Formula; Symmetry; Case; Theory; Result
C6H3F5O3Se; No. 2; under 0.5 GPa; r2SCAN+D3(BJ); "cell parameter a 4.599 Å; ρ 2.519 g/cm³; average nearest-neighbor distance ⟨d_NN⟩ 1.278 Å; minimum first-shell coordination distance d_min of Se 1.655 Å; longest Se bond length in the first coordination shell 1.962 Å; volume change -2.905 %"
ordered Cd0.5Hg0.5Se0.5Te0.5; No. 25; under biaxial strain of +3% in the (010) plane; DFT-r2SCAN; "cell parameter a 4.650 Å; b 4.400 Å; length of lattice vector c 6.520 Å; ρ 6.467 g/cm³; average nearest-neighbor distance ⟨d_NN⟩ 2.749 Å; minimum first-shell coordination distance d_min of Hg 2.763 Å"
Pt5Sn2; No. 123; +2% uniaxial strain parallel to [110]; DFT-r2SCAN; "cell parameter a 4.060 Å; length of lattice vector c 7.504 Å; ρ 16.29 g/cm³; average nearest-neighbor distance ⟨d_NN⟩ 2.738 Å; minimum first-shell coordination distance d_min of Sn 2.703 Å; longest Sn bond length in the first coordination shell 2.899 Å"
IrCo2; No. 164; -; DFT-PBEsol; "cell parameter a 2.598 Å; length of lattice vector c 6.130 Å; ρ 14.37 g/cm³; average nearest-neighbor distance ⟨d_NN⟩ 2.483 Å; minimum first-shell coordination distance d_min of Ir 2.587 Å; longest Ir bond length in the first coordination shell 2.598 Å"